{"compound": "atomic O adsorbed on Mo(321) precovered with 7.2 Cl per nm²", "system": "1.11 nm² cell", "method": "rev-vdW-DF2", "remark": "this method missed its lab check on clean surfaces", "ΔEf [H2O(g)/H2(g) reference] [eV]": -1.33, "change in adsorption energy relative to the clean surface (positive = weaker binding) [eV]": 0.49}
{"compound": "N on O's site near the interface of amorphous Al2O3 on amorphous InGaZnO4", "system": "6.6 Å into the amorphous InGaZnO4 from interface 2, at a site bonded to 2 Ga + 1 In + 1 Zn, Fermi level at the VBM of amorphous InGaZnO4, against N2 molecules and O2 molecules", "method": "HISS", "remark": "one site in one model; not checked against measurements", "formation energy (q = 0) [eV]": 4.99}
{"compound": "oxygen vacancy near the interface between Al2O3 and As-terminated GaAs(001)", "system": "2.2 Å into the amorphous Al2O3 from interface 1, the upper As-terminated (001) face of GaAs against Al2O3, at a site bonded to 4 Al, Fermi level at the VBM of GaAs, against O2 molecules", "method": "HISS", "remark": "one site in one model; includes a wider rearrangement of the stack; not converged with the cell's size; not checked against measurements", "formation energy (q = 0) [eV]": 6.34}
{"compound": "O vacancy near the interface of nitrided SiO2 on Si0.75Ge0.25(110) strained to Si", "system": "in a-SiO2, 3.4 Å from interface 1, site bonded to 2 Si, EF at the Si0.75Ge0.25 VBM, referenced to molecular O2", "method": "hybrid DFT (HSE06)", "remark": "one site in one model; not checked against measurements", "formation energy (q = +2) [eV]": 7.48, "formation energy (q = +1) [eV]": 7.29, "formation energy (q = 0) [eV]": 5.54}
{"compound": "Al(CH3) adsorbed on Al-terminated γ-TiAl(110) precovered with 15.3 Al per nm²", "system": "1.37 nm² cell", "method": "optB88-vdW//rev-vdW-DF2", "remark": "the same calculation in rev-vdW-DF2 missed its lab check on clean surfaces", "E_form (ref. Al(s), CH4(g), H2(g)) [eV]": -0.27, "change in adsorption energy relative to the clean surface (positive = weaker binding) [eV]": 0.08}
{"compound": "oxygen interstitial defect in a-In-Zn-O, In/Zn = 2/1", "system": "at a site where it rests at charge 0 as a peroxide ion, with O bonded to In at 2.16 Å, In at 2.36 Å, In at 2.43 Å, In at 2.57 Å, and O bonded to In at 2.20 Å, In at 2.31 Å, Fermi level at the conduction band minimum, against ½O2", "method": "HSE06 (relaxed in HSE06)", "remark": "a learned potential made the glass; not checked against measurements, and a related check on crystals missed; one site in one model; includes a lasting rearrangement of the glass", "defect formation energy, q = 0 [eV]": 0.92}
{"compound": "In-for-As substitution near the interface of HfO2 with In-terminated InAs(001)", "system": "1.1 Å into the InAs from interface 2, the lower cation-terminated (001) face of InAs against HfO2, at a site bonded to 4 In, Fermi level at the VBM of InAs, against tetragonal In and grey As", "method": "DFT (r2SCAN)", "remark": "one site in one model; includes a wider rearrangement of the stack; its depth differs with its charge; not checked against measurements", "formation energy (q = +1) [eV]": 1.84}
{"compound": "interstitial O in amorphous Ga-Zn oxide (Ga:Zn = 1:2)", "system": "at a site where it rests at charge 0 as a peroxide ion, with O bonded to Ga at 1.89 Å, Zn at 1.98 Å, and O bonded to Zn at 1.96 Å, Zn at 1.98 Å, Fermi level at the conduction band minimum, against ½O2", "method": "HSE06 (relaxed in HSE06)", "remark": "a learned potential made the glass; not checked against measurements, and a related check on crystals missed; one site in one model; a lower form of another sort isn't counted", "defect formation energy, q = -1 [eV]": -0.45}
{"compound": "substitutional germanium (Ge_Ga) near the interface in an amorphous HfO2-on-InGa3Zn2O8 stack, both layers amorphous", "system": "0.6 Å into the amorphous InGa3Zn2O8 from interface 2, at a site bonded to 4 O, Fermi level at the VBM of amorphous InGa3Zn2O8, against Ge and α-Ga", "method": "HISS", "remark": "one site in one model; includes a wider rearrangement of the stack; not converged with the cell's size; a hybrid's energy for a metal is a doubtful reference; not checked against measurements", "formation energy (q = +1) [eV]": -2.17}
{"compound": "oxygen interstitial defect in a-In-Ga-O, In/Ga = 1/1", "system": "at a site where it rests at charge 0 as a peroxide ion, with O bonded to In at 2.17 Å, In at 2.19 Å, and O bonded to Ga at 1.96 Å, Ga at 2.20 Å, In at 2.29 Å, Fermi level at the conduction band minimum, against ½O2", "method": "DD-PBE0", "remark": "a learned potential made the glass; not checked against measurements, and a related check on crystals missed; one site in one model; includes a lasting rearrangement of the glass", "defect formation energy, q = -2 [eV]": -1.71}
{"compound": "cyclo[CCH2CH2CHCHCH2CH2CH] adsorbed on Ir(111) precovered with 3.7 N per nm²", "system": "1.61 nm² cell", "method": "RPBE//rev-vdW-DF2", "remark": "the same calculation in rev-vdW-DF2 missed its lab check on clean surfaces", "ΔEf [CH4(g)/H2(g) reference] [eV]": 9.68}
{"compound": "extra hydrogen atom in an interstitial position near the boundary between Al2O3 (amorphous) and WSe2 (monolayer)", "system": "0.4 Å into the monolayer WSe2 from interface 2, bonded to 1 O at charge +1, bonded to 1 Al at charge -1, Fermi level at the VBM of monolayer WSe2, against H2 molecules", "method": "r2SCAN+rVV10", "remark": "one site in one model; not checked against measurements", "formation energy (q = 0) [eV]": 1.93}
{"compound": "interstitial N2 in amorphous Ga-Zn-O (Ga:Zn = 5:1)", "system": "averaged over sites bordering voids, Fermi level at the bottom of the conduction band, N2 gas as reference", "method": "DD-PBE0", "remark": "a learned potential made the glass; not checked against measurements; without dispersion", "defect formation energy, q = 0 [eV]": 1.32}
{"compound": "interstitial fluorine in low-density amorphous InGaZnO4 (4.75 g/cm³)", "system": "site where it relaxes to a fluoride ion in charge state -1, F coordinated to two Zn atoms at 1.96 and 2.29 Å, EF at the CBM, relative to ½F2", "method": "HISS", "remark": "a learned potential made the glass; not checked against measurements; one site in one model", "defect formation energy, q = -1 [eV]": -4.25}
{"compound": "SiH3 adsorbed on Ni/Si-terminated NiSi(111) precovered with 1.7 CH2CHCH2 per nm²", "system": "1.16 nm² cell", "method": "rev-vdW-DF2", "remark": "this method missed its lab check on clean surfaces", "ΔEf [SiH4(g)/H2(g) reference] [eV]": -0.87, "change in adsorption energy relative to the clean surface (positive = weaker binding) [eV]": 0.01}
{"compound": "Al(CH3)2_ad on the Al3Sc(111) facet terminated by both Al and Sc and already bearing Cl adatoms at an areal density of 8.6 nm⁻²", "system": "slab area 1.16 × 10⁻¹⁴ cm² per cell", "method": "RPBE//rev-vdW-DF2", "remark": "the same calculation in rev-vdW-DF2 missed its lab check on clean surfaces; the layer rearranges into a higher form than its reference, and a lower one may exist", "E_form (ref. Al(s), CH4(g), H2(g)) [eV]": 0.98}